Computed values

* Mg4Sn3GeN8 (P1): GGA-PBEsol electron band mass 0.17 m0
* ordered PbS0.4Se0.6 (Immm): HSEsol (remark: doubtful) electron band mass 0.15 m0
* WTe2 (P-6m2), two-dimensional (2D) nanosheet, 1-layer slab: rVV10 electron band mass 0.32 m0
* Al3B5N5P3 (Cm), two-dimensional (2D) nanosheet, 1-layer slab: HSE06+D3(BJ) electron band mass 0.60 m0
* Sc2AsPO8 (Amm2): GAM electron band mass 1.16 m0
* CuAuB2S4 (P1): TASK (remark: doubtful) electron band mass 0.88 m0
* GeAs2Te4 (R-3m), two-dimensional (2D) nanosheet, 2L: rVV10 electron band mass 0.06 m0
* Cu2SnCl6 (R-3), two-dimensional (2D) nanosheet, 2L: rVV10 electron band mass 0.24 m0